Computed values

According to PBEsol on HSE06 geometries, a pair made of a Cu interstitial defect and a substitutional Zn atom in silicon-I (charge 0, spin 1/2, about Cs symmetry, nucleus: Si with 4 Si at 2.36 to 2.37 Å, 3.82 Å from the atom with the most spin, mean of 2 alike) has a spin density integrated over the atom's Voronoi cell of 0.024 electrons.